Simulation summary

Task: estimate the DFT-HSE06 result for O on N's site in a stack of monoclinic HfO2(010) between TiN(001) electrodes with 7.5 more O per nm² (in the interfacial atomic layer of the electrode at interface 1, 5 Ti nearest neighbours, areal density 9.4×10¹³ cm⁻²) (remark: one site in one model; not checked against measurements).
Answer: formation energy with EF at the electrode Fermi level, relative to O₂ and N₂ molecules -2.76 eV

Q: What does DFT-r2SCAN give for a V_N in an a-ZrO₂ stack with TiN(001) electrodes on both sides and 5.2 excess O/nm² (in the interfacial atomic layer of the electrode at interface 1, 5 Ti nearest neighbours, areal density 8.6×10¹³ cm⁻²) (remark: one site in one model; the defect moves or rebonds away from this site; includes another atom's leaving its site; includes a wider rearrangement of the stack; not checked against measurements)?
A: The formation energy at the metal gate Fermi level, chemical potential from N₂ molecules is -1.03 eV.

Task: estimate the DFT-PBEsol result for N-site O in TiN(111)/o-phase Hf₀.₅Zr₀.₅O₂/TiN(111) (in the electrode, 3.5 Å from interface 1, coordinated by 6 Ti, 6.3×10¹³ cm⁻²) (remark: one site in one model; not checked against measurements).
Answer: formation energy with EF at the electrode Fermi level, relative to O₂ and N₂ molecules -1.66 eV

Q: What does DFT-HSE06 give for Si on Hf's site in a stack of monoclinic HfO2(010) between W(110) electrodes (2.8 Å from the electrode's outer plane at interface 1, at a site bonded to 5 O, 9.4×10¹³ per cm²) (remark: one site in one model; includes another atom's leaving its site; a hybrid's energy for a metal is a doubtful reference; not checked against measurements)?
A: The E^f (electrode Fermi level, μ_Si from Si, μ_Hf from hcp Hf) is 2.56 eV.

Q: What does DFT-PBEsol give for interstitial oxygen in an a-HfO₂ stack contacted on both sides by TaN(001) electrodes (1.9 Å from the outermost atomic plane of the electrode at interface 2, 8.0×10¹³ cm⁻²) (remark: one site in one model; includes a wider rearrangement of the stack; not checked against measurements)?
A: The formation energy at the metal gate Fermi level, chemical potential from O₂ molecules is -4.37 eV.

Q: What does DFT-HSE06 give for a V_O defect in the Ti₃AlC(001)–a-HfO₂–Ti₃AlC(001) sandwich (interface 1, a-HfO₂ side, 9.2 Å from the electrode's surface plane, site bonded to 4 Hf, 7.2×10¹³ /cm²) (remark: one site in one model; includes a false magnetism of the electrode; not checked against measurements)?
A: The formation energy at the metal gate Fermi level, chemical potential from O₂ molecules is 6.30 eV, the O scavenging energy with the electrode interior taking up this site's O interstitially (negative = energy gain) is 2.08 eV, the scavenging energy for moving this site's O into an existing C vacancy in the electrode (negative = favourable) is 0.72 eV and the O transfer energy from this site to the nearer interface (negative = favourable) is 1.58 eV.